Calculated properties

With DFT (LDA), we obtain for the (101) facet of Ca3Ag2Zn (P4/mmm, tetragonal) (13.8 Å film) a workfunction of 2.55 eV.

Calculations on a neutral Se vacancy defect (site 2 of 6) in YTlP2Se6 (P21, monoclinic) (40-atom cell) with DSH yield a calculated largest gap near EF of 2.348 eV and a calculated E_LUMO − E_HOMO of 2.348 eV.

Calculations on P substituting for Ru in Ba2LaRuO6 (P-1) (1 in 4) with r2SCAN+D3(BJ) (remark: not the ground state) yield a calculated largest gap near EF of 1.065 eV and a calculated E_LUMO − E_HOMO of 1.065 eV.

Calculations on the (110) facet of TiIrCoSi (F-43m, cubic) (10.4 Å film) with SevenNet-0 (machine-learned potential) (remark: not the ground state) yield a surface energy σ of 1.12 J m⁻².

Calculations on Ta substituting for Hf in HfMn4In (F-43m) (1 in 4) with DFT-HSE06 yield a density of states N(E) averaged over approximately EF ± 0.4 eV of 0.388 states/eV per atom, a degree of spin polarisation around EF of -38.30 %, a total spin magnetic moment of the cell of 58.26 Bohr magnetons and a largest atomic spin magnetic moment of 4.134 Bohr magnetons.

With MACE-MPA-0 (machine-learned potential), we obtain for MoNi2Si2 (P4/mbm, tetragonal) a Voigt–Reuss–Hill shear modulus of 92.75 GPa, a Young's modulus (Voigt–Reuss–Hill average) of 249.0 GPa, an elastic stiffness c11 of 437.0 GPa, an elastic stiffness c12 of 188.4 GPa, an elastic stiffness c13 of 196.2 GPa and an elastic stiffness c33 of 345.1 GPa.

With MGGAC, we obtain for a neutral Bi-on-Mg antisite defect (site 3 of 5) in Mg14InBi (P4/mmm, tetragonal) (32-atom cell) a density of states N(E) averaged over approximately EF ± 0.4 eV of 0.374 states/eV per atom.

Calculations on Al incorporated on the Zn sublattice in Sr3ZnN (R-3m, rhombohedral) (1 in 7) with DFT-r2SCAN yield a density of states N(E) averaged over approximately EF ± 0.4 eV of 0.717 states/eV per atom.

Calculations on a neutral Au vacancy defect (site 2 of 5) in Mg2Au9 (P-1, triclinic) (33-atom cell) with r2SCAN+SOC yield a density of states N(E) averaged over approximately EF ± 0.4 eV of 0.271 states/eV per atom.

Calculations on the (100) facet of Sc5AsSe5 (C2/m, monoclinic) (5.7 Å film) with DFT-r2SCAN yield an average nearest-neighbor distance of 2.641 Å, a z_max − z_min of the slab's atomic positions of 4.154 Å and a min. internuclear distance of 2.549 Å.

With optPBE-vdW, we obtain for Ni incorporated on the Mo sublattice in Cr3Si-type Mo3Pt (1 in 24) a density of states N(E) averaged over approximately EF ± 0.4 eV of 1.007 states/eV per atom.

With M08-HX, we obtain for Ge substituting for N (4-fold site) in Mg3BN3 (P63/mmc) (1 in 18) (remark: doubtful) a calculated largest gap near EF of 2.809 eV and a calculated E_LUMO − E_HOMO of 2.809 eV.

Calculations on the (100) surface of BaAg3Sn (I4mm) (5.0 Å film) with DFT-PBEsol yield a workfunction of 3.46 eV.

Calculations on chalcopyrite CdSnSb2 with DFT-r2SCAN yield an atomic volume of 35.0 A^3/atom.

Calculations on Co incorporated on the Ni sublattice (5-fold site) in Sr2CuNi3Sb4 (C222, orthorhombic) (1 in 9) with DFT-PBEsol yield a unit-cell parameter a of 6.322 Å, a b-axis lattice constant of 6.325 Å, a cell parameter along the c axis of 10.18 Å, a mean dopant–neighbour distance over the 5 closest atoms of 2.508 Å and a lattice volume change on a per-atom basis of -0.244 %.

Calculations on BaIrO2 (Cmcm, orthorhombic) with DFT-PBEsol yield a density of states N(E) averaged over approximately EF ± 0.4 eV of 0.329 states/eV per atom.

Calculations on the (100) facet of Ba2Sr2P2O (I4/mmm, tetragonal) (12.1 Å film) with DFT-r2SCAN yield an electron affinity (EA) of 2.11 eV.

With DFT-HSE06, we obtain for a neutral In vacancy defect (site 2 of 2) in In4Ga3Sb7 (I-4m2, tetragonal) (28-atom cell, from the pure elements) (remark: doubtful: it includes the strain energy of another functional's geometry) a formation energy of 3.09 eV.

With PBEsol+DMFT, we obtain for a freestanding sheet of Sb2CrS6 (C2/m, monoclinic) (2 layers) a maximum dynamically screened moment of a d shell in the paramagnetic state of 2.855 Bohr magnetons and a largest unscreened (instantaneous) d-shell local moment of 3.141 Bohr magnetons.

Calculations on the (001) facet of Zr2CuSi4 (Cmcm, orthorhombic) (9.2 Å film) with DFT (LDA) (remark: doubtful: it includes the strain energy of another functional's geometry) yield a surface energy σ of 2.11 J m⁻².

With r2SCAN0, we obtain for H8CdCuO4Cl4 (P-1, triclinic) (remark: doubtful) a calculated largest gap near EF of 4.703 eV.

Calculations on the (001) facet of NbCoSi (P4/nmm, tetragonal) (12.3 Å film) with r2SCAN+rVV10 yield a density of states N(E) averaged over approximately EF ± 0.2 eV of 0.455 states/eV per atom.

Calculations on a neutral Pd vacancy defect (site 5 of 6) in Pd15AuIn4 (P4/mmm, tetragonal) (40-atom cell, from the pure elements) with DFT-PBEsol yield a formation energy of 1.16 eV.

With r2SCAN+D3(BJ), we obtain for Mo3WSeS7 (Cm) an average bond length from S to its 3 closest atoms of 2.403 Å and an average bond length from Se to its 3 closest atoms of 2.516 Å.